GeN4SiSn in Cm, #8 by PW91 (remark: doubtful: it includes the strain energy of another functional's geometry) → alloy formation enthalpy from the R3m parent compounds GeSi2N4 and GeSn2N4 60.65 meV/atom
Ge2N8Si3Sn in Cm, #8 by HSE06 hybrid DFT (remark: doubtful: it includes the strain energy of another functional's geometry) → alloy formation enthalpy from the R3m parent compounds GeSi2N4 and GeSn2N4 108.6 meV/atom